- CO2 [P42/mnm], started as P41212: B1WC (remark: doubtful: it includes the strain energy of another functional's geometry) energy relative to the P42/mnm structure -0.36 meV/atom
- CSe2 [Pa-3]: rVV10 energy relative to the P42/mnm structure -16.62 meV/atom
- α-krypton difluoride: r²SCAN+D3(BJ) energy relative to the P42/mnm structure -13.39 meV/atom